r2SCAN predicts that Na at the Σ5 (210)[001] symmetric tilt grain boundary in bcc Mo (one solute atom per 0.89 nm²) (remark: not checked against measurements) has an E(solute at its most stable site on either fracture surface) − E(solute on a substitutional site in bulk Mo) of -4.48 eV.